Relaxed structures from a DFT study of the aqueous cleavage of the Si-F bond of Si(SiH3)3-F (a cluster model of silicon after a halogen's etch) by water; 6 further explicit waters

They can include metastable forms and fragments. Learned potentials proposed many of the starting structures.

An intermediate (1 F, 23 H, 7 O and 4 Si atoms, singlet), relaxed in B3LYP-D4 in a continuum of water:
35
pbc="F F F"
Si 1.435 0.164 -1.166
Si 0.905 -1.92 -0.219
Si -0.911 -3.172 -1.033
Si 2.374 -2.895 1.338
F 1.92 -2.651 -1.549
O -2.108 0.294 0.48
O -0.134 -1.066 1.158
O 1.473 0.636 2.536
O -1.307 2.911 -2.144
O -2.316 0.331 -2.117
O 0.643 3.184 2.074
O -1.641 2.8 0.649
H 2.913 0.363 -1.146
H 1.024 0.199 -2.599
H 0.826 1.348 -0.505
H -1.326 -2.669 -2.377
H -2.122 -3.128 -0.165
H -0.546 -4.606 -1.214
H 3.703 -2.218 1.303
H 1.891 -2.834 2.747
H 2.622 -4.33 1.019
H -1.904 1.296 0.629
H -1.257 -0.279 0.776
H -0.476 -1.69 1.819
H -1.748 -0.289 -2.6
H 1.455 0.376 3.469
H 0.854 0.008 2.079
H -1.799 3.579 -2.648
H -0.387 2.999 -2.443
H -2.202 0.206 -0.527
H -1.925 1.224 -2.266
H 0.977 2.267 2.255
H 1.347 3.612 1.564
H -1.464 2.973 -0.302
H -0.788 2.976 1.126
